When interstitial O near the interface of monoclinic HfO2(001) on amorphous SiO2 (5.1 Å into the monoclinic HfO2 from interface 2, bonded to 3 Hf + 1 O at charge +2, bonded to 3 Hf at charge -2) is calculated with HSE06 (remark: one site in one model; the defect moves or rebonds away from this site; this method missed its lab check), the E(0/-2) − Ev, m-HfO2 is 1.84 eV, the E_CBM(monoclinic HfO2) − ε(0/-2) is 3.84 eV, the thermodynamic charge-state transition energy (0/-2) measured from the valence band top of amorphous SiO2 is 2.41 eV and the (0/-2) charge transition level below the CBM of amorphous SiO2 is 5.07 eV.